Simulation summary

At the r²SCAN level, Nb3Mn8Ga (R3m) shows a free-carrier plasma frequency of 1.22 eV, an RMS Fermi velocity of 1.05 ×10⁵ m/s, a resistivity–mean free path product (ρλ) of 37.4 ×10⁻¹⁶ Ω m², a smallest principal plasma frequency of 1.15 eV, a ħω_p (max) of 1.35 eV and a ρ_0λ along the best axis of 32.7 ×10⁻¹⁶ Ω m².
At the r2SCAN+rVV10 level, SnHgBrCl (Pm) shows an energy above the hull (EAH) of 118 meV atom⁻¹, a cohesive energy of the solid of 2.41 eV atom⁻¹, a crystal density of 5.88 g/cm^3 and a formation energy with SOC of -0.641 eV atom⁻¹.